Compound	Symmetry	Case	Theory	Result
ZnNi9O10	P-1	-	r2SCAN+U	largest site-resolved magnetic moment 1.67 μB; saturation magnetisation μ_0M_s 0.13 T; energy of the lowest non-ferromagnetic order relative to the ferromagnetic state -96 meV per magnetic atom
holmium scandium ruthenium silicide Ho2ScRu2Si3	Cmcm	-	r²SCAN	K0 120 GPa
W-Ni-Ru compound W2NiRu	P4/mmm	-	r²SCAN	shear modulus μ 132 GPa; Young modulus 346 GPa
Pa-Fe-Ga compound PaFe2Ga	Fm-3m	-	r²SCAN	enthalpy of formation 0.00 eV per atom
Zr6CN5	C2/m	-	r²SCAN	K0 255 GPa
Si2C2H	P3m1	(0001) surface	r2SCAN+rVV10	specific surface energy 0.17 J/m2
aluminum vanadium telluride Al2VTe4	Cmmm	-	r2SCAN+rVV10	K0 52 GPa
Cd4Te3Se	Pmm2	-	r2SCANh	computed direct band gap 1.48 eV; ρ 5.67 g/cc
cubic La2O3	Ia-3	ion: Cu, by: interstitial, directions: 1	HSE06 (on a learned potential's structures, which DFT didn't relax again where its forces were small, with any size correction from that potential's own relaxations, and in HSE06's lattice)	HSE06 migration barrier of interstitial Cu along the lowest-energy path 1.35 eV
Ag12Hg6SnGe6S23	P1	-	r2SCANh	mean atomic volume 23.2 A^3/atom
Ni3Zn18Si19P40	P1	-	r²SCAN	ρ 3.48 g/cc; energy relative to competing phases 44 meV/atom; cohesive energy (E_coh) 3.67 eV per atom
aluminum hafnium tantalum oxide AlHf2TaO8	P2	-	r²SCAN	ρ 8.64 g/cc; energy relative to competing phases 49 meV/atom; cohesive energy (E_coh) 7.37 eV per atom
silver gold aluminum oxide Ag2Au7Al3O6	C2/m	-	r²SCAN	enthalpy of formation -1.39 eV per atom
KCa2YTe4	Cmmm	neutral Te vacancy, Te-rich	r2SCAN+rVV10	formation energy E_f 4.50 eV
MgGa2SiP4(110)	Pmn2_1	-	the study of adsorption in HSE06 (starting from r2SCAN's structures)	HSE06 adsorption energy of H 0.60 eV
Pt2Nb4N3	R-3m	-	r²SCAN	ρ 11.74 g/cc; energy relative to competing phases 131 meV/atom; cohesive energy (E_coh) 6.74 eV per atom; electronic DOS g(EF) 0.33 per eV per atom